r2SCAN+rVV10 gives a free-standing (011) film of 8 cation layers cut from antipolar orthorhombic (Pbca) HfO2 (indexed on a 10.0 × 5.2 × 5.0 Å cell, bare) (remark: not checked against measurements) an average bond length d_avg in cation layer 1 from the surface (mean of both sides of the slab) of 2.035 Å, an average bond length d_avg in cation layer 2 from the surface (mean of both sides of the slab) of 2.126 Å, an average bond length d_avg in cation layer 3 from the surface (mean of both sides of the slab) of 2.137 Å and an average bond length d_avg in cation layer 4 from the surface (mean of both sides of the slab) of 2.134 Å.
r2SCAN+rVV10 predicts that a freestanding ZrO2 membrane with (111) faces and 5 cation layers, derived from the polar oIII polymorph (Pca2_1) (polar axis ∥ c, biaxial strain ε = -1.5%, uncapped) (remark: not checked against measurements) has a mean bond length in cation plane 1 from the P+ surface of 2.118 Å, a mean bond length in cation plane 2 from the P+ surface of 2.128 Å, a mean bond length in cation plane 3 from the P+ surface of 2.128 Å, a mean bond length in cation plane 4 from the P+ surface of 2.129 Å and a mean bond length in cation plane 5 from the P+ surface of 2.113 Å.
r2SCAN+rVV10 predicts that a vacuum-separated Hf0.5Zr0.5O2 (112) slab containing 8 cation planes and constructed from the tetragonal structure (space group P42/nmc) (Miller indices referred to a 3.6 × 3.6 × 5.2 Å cell, alternating Hf and Zr planes, 3 O each replaced by 2 F per surface per 37 Å² cell) (remark: not checked against measurements; the film left that phase as it relaxed, and what it became depends on the search) has an average bond length d_avg in cation layer 1 from the surface (mean of both sides of the slab) of 2.050 Å, an average bond length d_avg in cation layer 2 from the surface (mean of both sides of the slab) of 2.132 Å, an average bond length d_avg in cation layer 3 from the surface (mean of both sides of the slab) of 2.171 Å and an average bond length d_avg in cation layer 4 from the surface (mean of both sides of the slab) of 2.101 Å.
r2SCAN+rVV10 predicts that a β-Ga2O3(001) slab in vacuum (6 cation layers, bulk space group C2/m) (12.2 × 3.0 × 5.8 Å cell setting, 2×1 lateral supercell, uptake of 4 HF per 37 Å² of each surface) (remark: not checked against measurements) has an average bond length d_avg in cation layer 1 from the surface (mean of both sides of the slab) of 1.912 Å, an average bond length d_avg in cation layer 2 from the surface (mean of both sides of the slab) of 1.930 Å and an average bond length d_avg in cation layer 3 from the surface (mean of both sides of the slab) of 1.930 Å.
r2SCAN+rVV10 gives anatase TiO2 (112) (bulk I41/amd, free-standing slab, 3 cation layers) (bare surfaces) (remark: not checked against measurements) an average bond length d_avg in cation layer 1 from the surface (mean of both sides of the slab) of 1.856 Å and an average bond length d_avg in cation layer 2 from the surface (mean of both sides of the slab) of 1.933 Å.
r2SCAN+rVV10 predicts that a substrate-free film of 8 cation layers cut parallel to (10-10) from a wurtzite-type AlN crystal (P63mc) (bare surfaces) (remark: not checked against measurements) has an average bond length d_avg in cation layer 1 from the surface (mean of both sides of the slab) of 1.840 Å, an average bond length d_avg in cation layer 2 from the surface (mean of both sides of the slab) of 1.888 Å, an average bond length d_avg in cation layer 3 from the surface (mean of both sides of the slab) of 1.888 Å and an average bond length d_avg in cation layer 4 from the surface (mean of both sides of the slab) of 1.888 Å.